Compound & Symmetry & System & Theory & Remark & Electron affinity [eV] & experimental value \\
\hline
HfGeO4(1 0 0) slab & Cmmm & d_slab = 9.9 Å & HSE06@PBE & - & 6.74 & - \\
GeTe(1 0 0) slab & Pnma & d_slab = 12.0 Å & PBE+SOC & - & 3.51 & GeTe (R3m): electron affinity = 4.2 eV (2e+20 carriers per cm³, from Al-Al2O3-GeTe junction, tunnelling) \\
antifluorite K2PtBr6(1 1 1) slab & - & d_slab = 12.2 Å & HSE06@PBE & - & 4.71 & - \\
Mo3Se2STe3 & - & sheet & HSE06@PBE & doubtful & 3.13 & - \\